1. 4H-SiC, Cr-on-Si substitution (Cr_Si), 4H polytype, charge -2, spin 2, on the quasi-cubic site of Si, about C3v symmetry, nucleus: Si with 4 C at 1.83 to 1.91 Å, 3.07 Å from the atom with the most spin, mean of 3 alike: DD-PBE0 on HSE06 geometries spin density integrated over the atom's Voronoi cell 0.009 electrons
2. c-Si, Zn–O defect pair (Zn_Si–Oᵢ), charge -1, spin 1/2, about Cs symmetry, nucleus: Si with 4 Si at 2.32 to 2.37 Å, 2.32 Å from the atom with the most spin, mean of 2 alike: PBEsol on HSE06 geometries spin density integrated over the atom's Voronoi cell 0.028 electrons
3. monoclinic HfO₂, W-on-Hf substitution (W_Hf), charge +1, spin 1/2, about C1 symmetry, nucleus: Hf with 7 O at 2.03 to 2.24 Å, 3.3 Å from the atom with the most spin: DD-PBE0 on HSE06 geometries spin density integrated over the atom's Voronoi cell 0.001 electrons
4. alpha-quartz SiO2 (P3221), vacancy of O next to a vacancy of Si, charge -1, spin 1/2, about C1 symmetry, nucleus: Si with 4 O at 1.60 to 1.65 Å, 3.74 Å from the atom with the most spin: HSE06 hybrid DFT spin density integrated over the atom's Voronoi cell 0.008 electrons, s-projected spin magnetization within the atom's PAW sphere -0.001 electrons, N_p↑ − N_p↓ in the atom's PAW sphere 0.001 electrons, atomic d spin population ρ_d (PAW sphere) 0.007 electrons
5. beta-Si₃N₄ (P6₃/m), C–C defect pair (C_Si–C_Si), charge -1, spin 1/2, about C1 symmetry, nucleus: Si with 4 N at 1.72 to 1.76 Å, 2.77 Å from the atom with the most spin: PBEsol on HSE06 geometries (remark: this charge is never the stable one) spin density integrated over the atom's Voronoi cell 0.018 electrons